Computed values

Formula; Symmetry; Theory; Result
Al2BeSiN4; I-42m, no. 121; DFT-r2SCAN; "one-dimensional r.m.s. amplitude of vibration of beryllium atoms at 298 K 0.070 Å; one-dimensional r.m.s. amplitude of vibration of aluminum atoms at 298 K 0.053 Å; one-dimensional r.m.s. amplitude of vibration of silicon atoms at 298 K 0.050 Å; one-dimensional r.m.s. amplitude of vibration of nitrogen atoms at 298 K 0.056 Å"
PtBa2H6; Cmce, no. 64; DFT-r2SCAN; "one-dimensional r.m.s. amplitude of vibration of barium atoms at 298 K 0.105 Å; one-dimensional r.m.s. amplitude of vibration of platinum atoms at 298 K 0.115 Å; one-dimensional r.m.s. amplitude of vibration of hydrogen atoms at 298 K 0.179 Å"
MnY2BaS5; I4/mcm, no. 140; DFT-r2SCAN; "one-dimensional r.m.s. amplitude of vibration of barium atoms at 298 K 0.107 Å; one-dimensional r.m.s. amplitude of vibration of yttrium atoms at 298 K 0.093 Å; one-dimensional r.m.s. amplitude of vibration of manganese atoms at 298 K 0.095 Å; one-dimensional r.m.s. amplitude of vibration of sulfur atoms at 298 K 0.107 Å"
L10 MnGa; P4/mmm; DFT-r2SCAN; "one-dimensional r.m.s. amplitude of vibration of manganese atoms at 298 K 0.079 Å; one-dimensional r.m.s. amplitude of vibration of gallium atoms at 298 K 0.077 Å"
FeAsP; Pmn21; DFT-r2SCAN; "one-dimensional r.m.s. amplitude of vibration of iron atoms at 298 K 0.050 Å; one-dimensional r.m.s. amplitude of vibration of arsenic atoms at 298 K 0.056 Å; one-dimensional r.m.s. amplitude of vibration of phosphorus atoms at 298 K 0.058 Å"
AgSe2; Pnnm, no. 58; DFT-r2SCAN; "one-dimensional r.m.s. amplitude of vibration of silver atoms at 298 K 0.134 Å; one-dimensional r.m.s. amplitude of vibration of selenium atoms at 298 K 0.128 Å"
SnBa4Sb4; P42/nmc, no. 137; r²SCAN+rVV10; "one-dimensional r.m.s. amplitude of vibration of barium atoms at 298 K 0.125 Å; one-dimensional r.m.s. amplitude of vibration of tin atoms at 298 K 0.108 Å; one-dimensional r.m.s. amplitude of vibration of antimony atoms at 298 K 0.123 Å"
MnCoGe; Pnma; DFT-r2SCAN; "one-dimensional r.m.s. amplitude of vibration of manganese atoms at 298 K 0.084 Å; one-dimensional r.m.s. amplitude of vibration of cobalt atoms at 298 K 0.072 Å; one-dimensional r.m.s. amplitude of vibration of germanium atoms at 298 K 0.074 Å"
FeRuP4; P2/m; DFT-r2SCAN; "one-dimensional r.m.s. amplitude of vibration of iron atoms at 298 K 0.049 Å; one-dimensional r.m.s. amplitude of vibration of ruthenium atoms at 298 K 0.046 Å; one-dimensional r.m.s. amplitude of vibration of phosphorus atoms at 298 K 0.057 Å"
ordered MgTe0.5Se0.5; P3m1, no. 156; r²SCAN+rVV10; "one-dimensional r.m.s. amplitude of vibration of magnesium atoms at 298 K 0.134 Å; one-dimensional r.m.s. amplitude of vibration of tellurium atoms at 298 K 0.127 Å; one-dimensional r.m.s. amplitude of vibration of selenium atoms at 298 K 0.119 Å"
cesium diiodobromide (CsI2Br); Pnma, no. 62; r²SCAN+rVV10; "one-dimensional r.m.s. amplitude of vibration of cesium atoms at 298 K 0.192 Å; one-dimensional r.m.s. amplitude of vibration of iodine atoms at 298 K 0.181 Å; one-dimensional r.m.s. amplitude of vibration of bromine atoms at 298 K 0.192 Å"
AlNi4Zr5; P4/m, no. 83; DFT-r2SCAN; "one-dimensional r.m.s. amplitude of vibration of zirconium atoms at 298 K 0.082 Å; one-dimensional r.m.s. amplitude of vibration of nickel atoms at 298 K 0.096 Å; one-dimensional r.m.s. amplitude of vibration of aluminum atoms at 298 K 0.088 Å"
double perovskite TaNdSr2O6; -; DFT-r2SCAN; "one-dimensional r.m.s. amplitude of vibration of strontium atoms at 298 K 0.091 Å; one-dimensional r.m.s. amplitude of vibration of neodymium atoms at 298 K 0.070 Å; one-dimensional r.m.s. amplitude of vibration of tantalum atoms at 298 K 0.059 Å; one-dimensional r.m.s. amplitude of vibration of oxygen atoms at 298 K 0.096 Å"
GaAlN2; Pmc21; DFT-r2SCAN; "one-dimensional r.m.s. amplitude of vibration of gallium atoms at 298 K 0.056 Å; one-dimensional r.m.s. amplitude of vibration of aluminum atoms at 298 K 0.056 Å; one-dimensional r.m.s. amplitude of vibration of nitrogen atoms at 298 K 0.060 Å"
Ca2TiNbO6; P21/m; r²SCAN+U; "one-dimensional r.m.s. amplitude of vibration of calcium atoms at 298 K 0.084 Å; one-dimensional r.m.s. amplitude of vibration of titanium atoms at 298 K 0.061 Å; one-dimensional r.m.s. amplitude of vibration of niobium atoms at 298 K 0.057 Å; one-dimensional r.m.s. amplitude of vibration of oxygen atoms at 298 K 0.080 Å"
U3MnK2O11; R-3c, no. 167; r²SCAN+U; "one-dimensional r.m.s. amplitude of vibration of potassium atoms at 298 K 0.116 Å; one-dimensional r.m.s. amplitude of vibration of manganese atoms at 298 K 0.087 Å; one-dimensional r.m.s. amplitude of vibration of uranium atoms at 298 K 0.064 Å; one-dimensional r.m.s. amplitude of vibration of oxygen atoms at 298 K 0.098 Å"